TiV2C3 in C2/m | r²SCAN | shear modulus: 220 GPa | tensile modulus: 530 GPa
Ga$_{2}$TaO$_{3}$ in P$\bar{3}$1m | r2SCAN+rVV10 | bulk modulus: 94 GPa
tetragonal SiS$_{2}$ in I$\bar{4}$2d, temperature: 300 | r²SCAN | largest principal value of the r2SCAN BTE lattice thermal conductivity tensor at 300 K: 16.54 W m-1 K-1 | isotope-pure κ$_{ph}$ at T = 300 K, averaged over directions (BTE, r2SCAN): 14.77 W m-1 K-1 | relative weight of four-phonon processes in the scattering of heat-conducting phonons at 300 K (r2SCAN Boltzmann transport): 10.0 % | Λ at κ$_{cum}$/κ$_{L}$ = 0.5 (r2SCAN phonon BTE, 300 K): 45.7 nm | lattice thermal conductivity κ$_{a}$ at 300 K from r2SCAN BTE calculations: 13.47 W m-1 K-1 | lattice thermal cond. κ$_{latt}$ ∥ b (T = 300 K, r2SCAN, Boltzmann eq.): 13.47 W m-1 K-1
C14 SrMg2 in P63/mmc | r²SCAN | shear modulus: 18 GPa | tensile modulus: 44 GPa
KSnSb in P6$_{3}$mc, temperature: 600, bands: hse06, carriers: electrons, doping: 19 | strained cells' levels (r2SCAN, without spin-orbit coupling) | deformation potential constant E$_{1}$ for electrons: 2.1 eV
CsPrS$_{2}$(10$\bar{1}$1) slab in R$\bar{3}$m | r2SCAN+rVV10 | γ$_{surf}$: 0.61 J/m²
Mg$_{3}$Zn(O$_{2}$)$_{4}$ in R$\bar{3}$, temperature: 300 | r²SCAN | c-axis lattice thermal conductivity at 300 K from the Boltzmann transport equation with r2SCAN: 15.37 W m-1 K-1
Sb$_{4}$Te$_{3}$Se$_{3}$(0001) slab in R3m | r2SCAN+rVV10 | γ$_{surf}$: 0.17 J/m²
Ni$_{2}$GaAl$_{2}$ in P$\bar{3}$m1 | r²SCAN | mass per unit volume: 5.91 g/cm3 | decomposition energy ΔE$_{d}$ (compound minus competing phases): 10 meV/atom | cohesive energy per atom: 4.43 eV/atom | density of states at the Fermi level: 0.25 per eV per atom
Ni$_{3}$GaGe$_{2}$ in P6/mmm, spin-orbit: if heavy | r²SCAN | phonon-limited resistivity at 300 K along the most conductive direction (r2SCAN, with any spin-orbit correction): 5.71 μΩ·cm | resistivity along the most resistive direction divided by that along the least resistive (r²SCAN, any spin-orbit correction included): 4.85 | phonon contribution to the resistivity at 77 K from Ziman's formula with the r2SCAN functional and any spin-orbit coupling (SOC) correction: 1.92 μΩ·cm | (1/ρ)(dρ/dT) of the phonon-limited resistivity at 300 K in r2SCAN with any SOC correction: 0.362 % per K | τ$_{Drude}$ (300 K, r2SCAN, SOC-corrected where applicable): 17.8 fs | bare plasma frequency from the r2SCAN functional, after any correction for spin-orbit effects: 4.76 eV
Gd2O3 in C2/m | r2SCAN, with HSE06's ε∞ | maximum zone-center phonon frequency with LO-TO splitting: 621 cm⁻¹
NiBaO₂ in Cmcm, No. 63, temperature: 600, bands: hse06, carriers: holes, doping: 19 | perturbation theory (r2SCAN+U) | optical dielectric constant (AMSET input): 4.6
LaScNb6O12 in P-31m | r2SCANh | calculated band-gap energy (incl. SOC): 1.87 eV | mass per unit volume: 6.12 g/cm3 | decomposition energy ΔE$_{d}$ (compound minus competing phases): 1 meV/atom
ZrNbCN in Pnma | r²SCAN | total magnetic moment per atom: 0.00 μB/atom
Be$_{7}$Al$_{2}$SiB$_{2}$O$_{15}$ in R3m | HSE | calculated smallest direct gap: 6.60 eV
Ir2ZnSn2 in Pmmn | GGA-PBEsol | bulk modulus: 156 GPa